Computed values

Ru2Co3Ni (P3m1); HSE06 (remark: doubtful: the cells may be in different spin or electronic states, so their differences needn't come from the stated change); magnetic moment 1.14 μB/atom
CoPt4Cu5 (#2); r2SCAN+rVV10; magnetic moment 0.28 μB/atom
CoO8Cl2 (R-3), sheet, 1 layer; LDA; magnetic moment 0.27 μB/atom
CuRuBr6 (#12); LDA; magnetic moment 0.12 μB/atom
MoInO4 (Cmmm); PBEsol+U+SOC; magnetic moment 0.17 μB/atom
ZrCo2Ni4 (#139), (101) facet, 11.0 Å thin film; AM05; magnetic moment 0.57 μB/atom
CoNi2Zn (#139), (100) facet, 7.1 Å thin film; LDA; magnetic moment 0.60 μB/atom
Sr2Sn, (001) slab, ~10 Å thick, outermost Sr replaced by Eu; r²SCAN; magnetic moment 1.17 μB/atom